Formula & Space group & System & Theory & Remark & Result \\
\hline
tetragonal PtPdRh8 & P4/m & - & optB88-vdW & - & density of states N(E) averaged over approximately EF ± 0.2 eV 1.551 states/eV per atom \\
trigonal Mo4NbTa & P-3m1 & - & optB88-vdW & - & density of states N(E) averaged over approximately EF ± 0.2 eV 0.527 states/eV per atom \\
hexagonal CuSrP & P6_3/mmc & - & r2SCAN-L & - & density of states N(E) averaged over approximately EF ± 0.2 eV 0.065 states/eV per atom \\
tetragonal Al2FeMn & P4/mmm & +2% (100) biaxial strain, out-of-plane dimension fixed & PBEsol & - & density of states N(E) averaged over approximately EF ± 0.2 eV 0.836 states/eV per atom; avg. Fermi velocity vF 2.471 10⁵ m/s; spin polarisation in the vicinity of the Fermi level -56.34 %; highest spin moment of any atom 2.294 Bohr magnetons; ΔE vs. the undeformed cell 11.02 meV/atom; direction-averaged in-plane stress σip (positive for tension) 6.887 GPa \\
hexagonal Zn3Pt2Mg & P6/mmm & - & rev-vdW-DF2 & - & density of states N(E) averaged over approximately EF ± 0.2 eV 0.323 states/eV per atom \\
cubic MgNaRb2F6 & Fm-3m & - & vdW-DF-cx & doubtful: the average over energy may be far from the value at the Fermi level itself, and can even change the other way & density of states N(E) averaged over approximately EF ± 0.2 eV 1.645 states/eV per atom \\
inverse Heusler Fe2CoSi & F-43m & +1.5% biaxial strain in the (001) plane, other dimensions held & SCAN+rVV10 & - & density of states N(E) averaged over approximately EF ± 0.2 eV 0.426 states/eV per atom; avg. Fermi velocity vF 3.997 10⁵ m/s; spin polarisation in the vicinity of the Fermi level 26.95 %; highest spin moment of any atom 2.786 Bohr magnetons; ΔE vs. the undeformed cell 8.750 meV/atom; direction-averaged in-plane stress σip (positive for tension) 7.921 GPa \\
tetragonal PtPd2V & P4/mmm & - & LDA & - & density of states N(E) averaged over approximately EF ± 0.2 eV 1.076 states/eV per atom; avg. Fermi velocity vF 2.313 10⁵ m/s; spin polarisation in the vicinity of the Fermi level 83.97 %; highest spin moment of any atom 1.163 Bohr magnetons \\
NbAu3 & P4/nmm & on the lattice of VAu3 & PBEsol & - & density of states N(E) averaged over approximately EF ± 0.2 eV 0.794 states/eV per atom \\
tetragonal CoFeSrSi2 & I-4m2 & +2.25% equibiaxial strain in (001) & HSE06 & - & density of states N(E) averaged over approximately EF ± 0.2 eV 0.301 states/eV per atom; ΔE vs. the undeformed cell 14.19 meV/atom; direction-averaged in-plane stress σip (positive for tension) 5.908 GPa \\
trigonal Ga2Fe2Ge & P-3m1 & - & HSE06 & not the ground state & density of states N(E) averaged over approximately EF ± 0.2 eV 0.329 states/eV per atom; spin polarisation in the vicinity of the Fermi level -1.19 %; highest spin moment of any atom 2.892 Bohr magnetons \\
NiSb2 & Pnnm & - & revTPSS & - & density of states N(E) averaged over approximately EF ± 0.2 eV 0.448 states/eV per atom \\
η-Sn4Au & Ccce & - & AM05 & - & density of states N(E) averaged over approximately EF ± 0.2 eV 0.450 states/eV per atom \\
perovskite AlTi3C & - & +2.25% strain applied along the [110] axis & HSEsol & - & density of states N(E) averaged over approximately EF ± 0.2 eV 0.435 states/eV per atom; ΔE vs. the undeformed cell 5.909 meV/atom; uniaxial normal stress (compression negative) 5.928 GPa \\
Nb3Al5 & Cmmm & - & MS2 & - & density of states N(E) averaged over approximately EF ± 0.2 eV 0.461 states/eV per atom \\
Bf-titanium monoboride & - & - & HSE06 & - & density of states N(E) averaged over approximately EF ± 0.2 eV 0.345 states/eV per atom; avg. Fermi velocity vF 5.615 10⁵ m/s \\